{"compound": "RhAg2Sc3Ge3", "space_group": "Amm2", "method": "TM", "remark": "doubtful: it includes the strain energy of another functional's geometry", "energy of mixing ΔE_mix (reference states: ScRhGe and ScAgGe, both in space group P-62m) [meV atom⁻¹]": 27.62}
{"compound": "Rh2AgSc3Ge3", "space_group": "Amm2", "method": "TM", "remark": "doubtful: it includes the strain energy of another functional's geometry", "energy of mixing ΔE_mix (reference states: ScRhGe and ScAgGe, both in space group P-62m) [meV atom⁻¹]": 29.66}